Calculated properties

When ZrNH in F-43m is calculated with PET-OMAD-S (machine-learned potential), the polycrystalline longitudinal sound velocity is 7.691 km/s, the v_t (polycrystal) is 4.327 km/s and the elastic Debye temperature θ_D is 660.1 K.

When SnAuPd2Ag2 in P1 is calculated with PBEsol, the polycrystalline longitudinal sound velocity is 3.984 km/s, the v_t (polycrystal) is 1.730 km/s and the elastic Debye temperature θ_D is 228.2 K.